Simulation summary

Calculations on AlNbO$_{4}$ (P2$_{1}$, #4) with PBEsol yield an energy of formation of -2.81 eV per atom.

Calculations on CaIn$_{2}$Si$_{2}$ (P4mm, #99) with r2SCAN+D4 (remark: doubtful: it includes the strain energy of another functional's geometry) yield an energy of formation of 0.02 eV per atom.

With r2SCAN, we obtain for InGaTe$_{2}$ (I4/mcm, #140) an energy of formation of -0.36 eV per atom.

With rev-vdW-DF2, we obtain for a sheet of Fe2PBr (P4mm) (1 layer) an energy of formation of 0.00 eV per atom.

Calculations on SiGe (P3m1, #156) with PBE yield an energy of formation of 0.03 eV per atom.

With PBE, we obtain for InGa$_{2}$As$_{2}$Sb (P3m1, #156) an energy of formation of -0.18 eV per atom.

With r2SCAN, we obtain for Fe$_{2}$Ni$_{3}$ (Immm, #71) (remark: doubtful: it includes the strain energy of another functional's geometry) an energy of formation of -0.09 eV per atom.

Calculations on In$_{3}$Sb$_{2}$As (Cmc2$_{1}$, #36) with PBE (remark: doubtful: it includes the strain energy of another functional's geometry) yield an energy of formation of -0.15 eV per atom.